Calculated properties

HISS run on rhombohedral LaAlO3, substitutional Ti on the Al site (Ti_Al), M_tot = 0 μ_B at q = +1, M_tot = 1 μ_B at q = 0 (remark: such values missed their lab check) finished: vertical PL energy, conduction band electron captured by the defect at q = +1 = 0.75 eV, E_opt (vertical), electron photoionization to the conduction band from charge 0 = 3.03 eV, vertical emission energy for radiative capture of a hole by the defect in charge state 0 = 3.13 eV, vertical optical transition energy for hole ionization at q = +1 = 5.41 eV
HSE06 ΔSCF on r²SCAN+rVV10 geometries run on fluorinated monoclinic HfO2(-111) surface (18.3 F/nm²), surface F atom (bonded to Hf; 0.5 Å below the adsorbate-free surface's top heavy atom) beside reacted AlHMe2 (split into CH3Al (on F) and CH4 (with no bond to the surface)), surface concentration Γ = 0.76 nm⁻² (remark: its lab check passed, but had no case like this; the surface is metastable, as it has a lower form; other products may be lower) finished: BE(F 1s) relative to E_vac of the surface prior to adsorption (single-line experimental calibration) = 691.28 eV
RPBE//rev-vdW-DF2 run on reaction 2 Co(s) + SiH(CH3)3(g) → Co2Si(s) + 1/2 C(s) + 5/2 CH4(g) (remark: not checked against measurements) finished: ΔE_elec of reaction = -1.54 eV, ΔG_rxn (200 °C, each gas at 1 bar) = -2.24 eV, ΔG_rxn (300 °C, each gas at 1 bar) = -2.39 eV, ΔG_rxn (400 °C, each gas at 1 bar) = -2.53 eV
r²SCAN run on zinc-blende SiGe (F-43m), P on Si's site next to a vacancy of Si, an ordered alloy, net spin 1 μB at charge -2 and 0 μB at charge -3 (remark: the same atoms are lower as another defect; one charge would lose its carrier to a band) finished: total mass-weighted distortion ΔQ (-2/-3) = 2.28 amu^½ Å, maximum atomic displacement between charge states -2 and -3 = 0.12 Å
r²SCAN+rVV10 run on Sc/1T-PtS2 monolayer with one upper-face S monovacancy (one Sc atom, no substrate), adsorbed state reached from the upper face, periodic substrate layer of 47 atoms finished: E_HOMO − E_vac (atom side) = -5.61 eV, LUMO level, with the atom-side vacuum level as zero = -5.53 eV
CCSD(T)//ωB97X-D3(BJ) run on ligand-exchange pathway from NbH2F3 + AlH3 to NbH3F2 + AlH2F in the gas phase (remark: not checked against measurements; the saddle lies below the separated products; its basis overbinds saddles with such heavy atoms, so the barrier is probably too low) finished: H(TS) − H(separated reactants) at 298 K on the singlet (S = 0) surface = -108.9 kJ mol⁻¹
HSE06 ΔSCF on r²SCAN+rVV10 geometries run on hydroxylated β-Ga2O3(010) surface with 5.8 terminal and 5.8 bridging OH groups per nm², C atom (in C11H25HfN3; bonded to H, 2 C and Hf; one of 5 alike) of reacted HfCp(NMe2)3 (turned into C11H25HfN3 (with H2 from the slab, on O)), surface concentration Γ = 0.73 nm⁻² (remark: not checked against measurements; other products may be lower) finished: BE(C 1s) − BE(C 1s of C bonded to H, 2 C and Hf in gaseous HfCp(NMe2)3) = 0.07 eV
transition-state theory on RPBE with r²SCAN+rVV10's prefactor run on Cr_1 on Ir(100) (remark: the same calculation in r2SCAN+rVV10 missed its lab check on barriers; functionals disagree on its spin) finished: single-path hopping rate in the most favourable direction at 25 °C = 1.1 s⁻¹, single-path hopping rate in the most favourable direction at 100 °C = 380 s⁻¹, single-path hopping rate in the most favourable direction at 250 °C = 290000 s⁻¹, single-path hopping rate in the most favourable direction at 400 °C = 1.2e+07 s⁻¹